First-principles data

Crystal; Space group; Theory; K_0 [GPa]; experiment
Ni2SiO4; Fd-3m; HSEsol; 241; bulk modulus 213.6 GPa (spinel, 296 K, isothermal, Birch-Murnaghan fit with K' assumed 4, high-pressure X-ray diffraction)